crystal  space group  theory  result
EuAu2In4  Pnma  DFT-r2SCAN  mean Bader charge on europium atoms 1.29 e; mean Bader charge on gold atoms -1.21 e; mean Bader charge on indium atoms 0.28 e
Cl₂O₆Pb₃Se₂  No. 15  DFT-r2SCAN  stiffness coefficient c46 0.2 GPa
Fe₂NNb₄  No. 227  DFT-r2SCAN  Bader volume averaged over Nb sites 15.2 Å^3; Bader volume averaged over Fe sites 14.5 Å^3; Bader volume averaged over N sites 10.2 Å^3
N₂Sr₄Te  No. 63  r2SCAN+rVV10  electron effective mass along [010] 0.38 m₀; electron effective mass me* along the a direction 0.40 m₀; electron effective mass me* along the c direction 0.43 m₀